Computed values

Within r²SCAN, Ti on Zr's site next to interstitial F in monoclinic ZrO2 (P21/c) (charge -1) (remark: such values missed their lab check) is found to have an initial-state O 1s core-level binding energy shift relative to the pristine crystal for an atom 4.7 Å from the defect center of -0.24 eV.
A S substitutional on O paired with a Ca substitutional on Hf in monoclinic hafnium oxide (+2 charge state, on the oxygen site with 3 hafnium neighbors between 2.04 and 2.14 Å) was studied in r²SCAN (remark: such values missed their lab check), where its initial-state O 1s core-level binding energy shift relative to the pristine crystal for an atom 1.4 Å from the defect center equals 2.51 eV, its initial-state O 1s core-level binding energy shift relative to the pristine crystal for an atom 1.6 Å from the defect center equals 2.37 eV, its initial-state O 1s core-level binding energy shift relative to the pristine crystal for an atom 2.8 Å from the defect center equals 0.05 eV, its initial-state O 1s core-level binding energy shift relative to the pristine crystal for an atom 3.0 Å from the defect center equals 0.01 eV, its initial-state O 1s core-level binding energy shift relative to the pristine crystal for an atom 3.1 Å from the defect center equals -0.01 eV and its initial-state O 1s BE shift vs. pristine bulk (one atom at 3.2 Å from the defect center, lower-valued of 2 distinct environments there) equals -0.06 eV.
An O-site vacancy paired with a La substitutional on Zr in zircon-type ZrSiO4 (net charge +1 e) was studied in r²SCAN (remark: such values missed their lab check), where its initial-state O 1s core-level binding energy shift relative to the pristine crystal for an atom 2.3 Å from the defect center equals 0.14 eV, its O 1s binding-energy shift from the defect-free crystal in the initial-state approximation (average of 2 atoms 2.5 Å from the defect center) equals -0.09 eV, its O 1s binding-energy shift from the defect-free crystal in the initial-state approximation (average of 2 atoms 2.6 Å from the defect center) equals -0.23 eV, its O 1s binding-energy shift from the defect-free crystal in the initial-state approximation (average of 2 atoms 3.2 Å from the defect center) equals 0.46 eV, its mean O 1s BE shift vs. defect-free bulk in the initial-state approximation (2 atoms 3.3 Å from the defect centre, lower-valued of 2 groups at this distance) equals -0.15 eV and its initial-state ΔE_B(O 1s) w.r.t. perfect crystal (avg. of 2 atoms at r = 3.3 Å from defect center, higher-valued of 2 site types at this r) equals 0.18 eV.